Calculated properties

- Ti3GaC (P4/mbm): r2SCAN V/N 14 A^3/atom
- SrSeO3 (Pnma), point defect Sb_{Se}, 12.5% Sb: r2SCAN lattice constant a 12.65 Å, cell parameter along the b axis 5.548 Å, lattice parameter c 4.424 Å, average distance from the dopant site to its 3 nearest neighbors 1.903 Å, ΔV_atom/V_atom 1.364 %